Simulation summary

| compound | case | theory | remark | ²H quadrupole coupling constant C_Q [MHz] | quadrupolar asymmetry parameter ηQ |
|---|---|---|---|---|---|
| low-density a-InGaZnO4 (ρ = 4.75 g/cm³) | H atom (of a hydroxyl; nearest O at 0.979 and 1.98 Å; its O has In at 2.12 Å (which has 5 O), In at 2.40 Å (5 O)) at interstitial H (charge +1; as a hydroxyl; nearest metals In at 2.6 Å, In at 2.6 Å, In at 3.0 Å, Ga at 3.0 Å and Zn at 3.3 Å) | DFT (r2SCAN) | such values missed their lab check, which had only other elements; a learned potential made the glass | 0.255 | 0.05 |